Computed values

Compound & Case & Theory & Remark & E$_{ads}$ per O atom vs. gas-phase H$_2$O − H$_2$, negative when exothermic [eV] \\
\hline
atomic O adlayer on the Al-terminated NiAl(100) surface & O coverage of 10.6 atoms/nm² & r2SCAN+rVV10 on rescaled rev-vdW-DF2 geometries & the same calculation in rev-vdW-DF2 missed its lab check on pure metals; the clean slab may be magnetic; the layer reconstructs the surface, and other reconstructions may be lower; metastable, as a structure with a displaced host atom lies lower & -2.07 \\